Simulation summary

When divanadium hydride in I4₁/amd, no. 141 (r2SCAN structure) is calculated with PBEsol + Boltzmann transport with a constant mean free path (remark: not checked against measurements), the transverse orbital magnetoresistance Δρ/ρ (averaged over three axes, with field times mean free path at 100 T nm) is 1.8 %, the transverse orbital magnetoresistance Δρ/ρ (averaged over three axes, with field times mean free path at 1000 T nm) is 37 %, the longitudinal orbital magnetoresistance Δρ/ρ (averaged over three axes, with field times mean free path at 100 T nm) is 0.85 % and the longitudinal orbital magnetoresistance Δρ/ρ (averaged over three axes, with field times mean free path at 1000 T nm) is 13 %.
When ZnZr₅Sb₃ in P6₃/mcm, no. 193 (r2SCAN structure) is calculated with PBEsol + Boltzmann transport with a constant mean free path (remark: not checked against measurements), the transverse orbital magnetoresistance Δρ/ρ (averaged over three axes, with field times mean free path at 100 T nm) is 4.1 %, the transverse orbital magnetoresistance Δρ/ρ (averaged over three axes, with field times mean free path at 1000 T nm) is 67 %, the longitudinal orbital magnetoresistance Δρ/ρ (averaged over three axes, with field times mean free path at 100 T nm) is 1.9 % and the longitudinal orbital magnetoresistance Δρ/ρ (averaged over three axes, with field times mean free path at 1000 T nm) is 21 %.
When Ru₂SrGe₂ in I4/mmm, no. 139 (r2SCAN structure) is calculated with PBEsol + Boltzmann transport with a constant mean free path (remark: not checked against measurements), the transverse orbital magnetoresistance Δρ/ρ (averaged over three axes, with field times mean free path at 100 T nm) is 1.3 %, the transverse orbital magnetoresistance Δρ/ρ (averaged over three axes, with field times mean free path at 1000 T nm) is 37 %, the longitudinal orbital magnetoresistance Δρ/ρ (averaged over three axes, with field times mean free path at 100 T nm) is 0.18 % and the longitudinal orbital magnetoresistance Δρ/ρ (averaged over three axes, with field times mean free path at 1000 T nm) is 5.2 %.
We ran r2SCAN with spin–orbit coupling + Boltzmann transport with a constant mean free path on ZrCuGa in P63/mmc (r2SCAN structure) (remark: not checked against measurements; the lattice has imaginary phonons at 295 K in one or more functionals) and found that its transverse orbital magnetoresistance Δρ/ρ (averaged over three axes, with field times mean free path at 100 T nm) is 2.2 %, its transverse orbital magnetoresistance Δρ/ρ (averaged over three axes, with field times mean free path at 1000 T nm) is 42 %, its longitudinal orbital magnetoresistance Δρ/ρ (averaged over three axes, with field times mean free path at 100 T nm) is 1.0 % and its longitudinal orbital magnetoresistance Δρ/ρ (averaged over three axes, with field times mean free path at 1000 T nm) is 17 %.